Task: estimate the DFT (r2SCAN) result for zincblende BeO with 50% Mg cation substitution (cell and ions relaxed to zero stress, single Be24Mg24O48 SQS cell) (remark: not checked against measurements).
Answer: lattice constant a 4.182 Å